First-principles data

| crystal | space group | method | spin polarisation of the current, negative for the minority spin [%] | lowest plasma frequency of any direction [eV] | highest plasma frequency of any direction [eV] | resistivity times mean free path [10⁻¹⁶ Ω m²] | resistivity times mean free path, along the best axis [10⁻¹⁶ Ω m²] | resistivity times mean free path, along the worst axis [10⁻¹⁶ Ω m²] |
|---|---|---|---|---|---|---|---|---|
| Hf2CN | P4/mmm | r²SCAN | 0.00 | 6.41 | 6.84 | 11.3 | 10.7 | 11.6 |